Calculated properties

HSE run on oxygen vacancy in amorphous InGaZnO4 (cooling rate 3 K/ps), 168-atom sample no. 3 (remark: a learned potential made the glass; not checked against measurements; the RPA puts such levels lower in energy) finished: E_C − ε(+2/0) with each charge state at its lowest-energy site = -0.15 eV
r2SCAN on r2SCAN+rVV10 geometries run on hydroxylated m-HfO2(-111) slab with 2.3 singly coordinated and 2.3 bridge-bonded OH groups per nm² of surface, Mo atom (in F4HMoO; bonded to 4 F and O, and to 2 O of the surface) of the adsorbed product of the step O-MoF5* + H2O → O-MoF4(OH)* + HF (earlier: MoF6 binds at O-H and loses F as HF), coverage 0.76 per nm² (remark: the product may have lower forms) finished: ground-state partial charge on Mo from Bader analysis = 2.94 e
RPA+rSE@PBEsol//r2SCAN+rVV10 run on acetic acid adsorbed on bare α-quartz SiO2(0001), closed by siloxane bridges, coverage 0.70 per nm², intact (remark: not checked against measurements) finished: ΔE_ads (negative means binding) = -0.34 eV
r2SCAN+rVV10//rev-vdW-DF2 run on SiClCH3* → CH3* + SiCl* on Ru(0001) (remark: not checked against measurements) finished: ΔE_r (each adsorbed species calculated separately) = -0.15 eV
r2SCAN+rVV10 run on silicon (100)-(2×1) surface, dimer dangling bonds each saturated by one H, reaction Si-H* + MoO2Cl2 → Si-MoO2Cl* + HCl (ligand exchange on a hydrogen-ended surface), 1.18 nm² cell (remark: not checked against measurements) finished: E_ads before reaction (negative = bound) = -0.44 eV, reaction energy with both reactants and products at infinite separation = 0.67 eV, reaction energy to the adsorbed product state, referenced to the separated reactants, before desorption = 0.43 eV, energy cost of desorbing the gaseous product from the surface = 0.25 eV